First-principles data

TaSe2 (space group Pm) by r2SCAN+rVV10 → density of states effective mass of holes 4.8 m_0, valence-band effective DOS at 300 K 2.6e+20 per cm³, energy offset ΔE to the next same-spin valence band 0.11 eV
Y3Cu2Ga (space group P-3m1) by r2SCAN → average Bader charge of Y 1.52 e, average Bader charge of Cu -1.42 e, average Bader charge of Ga -1.72 e